First-principles data

| Formula | Space group | System | Method | Result | expt. |
|---|---|---|---|---|---|
| GaInAg₂Y₄ | R3̄m | - | HSE12 | theoretical band gap 0.00 eV | - |
| Pt₂Co(100) | I4/mmm | slab thickness = 5.4 Å | r2SCAN meta-GGA | work function 5.18 eV | - |
| ZnCdMg₂Te₄ | Amm2 | neutral Cd on the Zn site, 48-atom simulation cell | DFT-LDA | theoretical widest gap near the Fermi level 1.262 eV; theoretical gap between filled and empty levels 1.262 eV | - |
| BiSnSbTe₄ | P2/m | two-dimensional crystal, thickness of 2 layers | rVV10 | ionization potential 5.00 eV | - |
| TiCu₂Rb₂Te₄ | C222 | - | HSE06 hybrid DFT | theoretical widest gap near the Fermi level 1.527 eV; theoretical gap between filled and empty levels 1.527 eV | - |
| SrMg2O3 | Immm | (100) surface, 6.7 Å film | r2SCAN+D3(BJ)-ATM | ionization potential 4.63 eV | - |
| RhV(110) | P4/mmm | slab thickness = 9.5 Å | r2SCAN meta-GGA | mean distance to the nearest neighbour 2.557 Å; distance between the film's outermost nuclei 7.663 Å; shortest distance between two atoms 2.485 Å | - |
| GeTe | Fmmm | - | r2SCAN+rVV10 | lattice constant a 5.950 Å; lattice constant b 5.953 Å; lattice constant c 12.13 Å; density 6.192 g/cm³; mean distance to the nearest neighbour 2.772 Å; mean distance from Ge to its 6 nearest neighbours 2.970 Å | GeTe (rhombohedral, R3m): density = 6.18 g/cm³ (300 K) |